When bis(ethylcyclopentadienyl)ruthenium adsorbed on amorphous Al2O3 with 7.2 OH/nm² (1.11 nm² cell, gas at 10 Pa) is calculated with transition-state theory on ωB97M-V//r2SCAN+rVV10 (remark: not checked against measurements; includes a surface proton's move; one patch of a glass that a learned potential made; the slab has a lower form), the log10 of the equilibrium fractional coverage by the intact molecule at 250 °C, ignoring reactions is -2.8.
We ran transition-state theory on HSE06-D3(BJ)//r2SCAN+rVV10 on tricarbonyl(trimethylenemethane)ruthenium adsorbed on a full inhibitor layer of CF3COOH (bound by CF3COOH + OH* → C2O2F3* + H2O; 3.4 per nm²), less one molecule per cell, on amorphous SiO2 with 4.1 OH per nm² (1.45 nm² cell, gas at 10 Pa) (remark: not checked against measurements; one patch of a glass that a learned potential made; the slab has a lower form; with estimated vibrations) and found that its log10 of the equilibrium fractional coverage by the intact molecule at 250 °C, ignoring reactions is -8.7.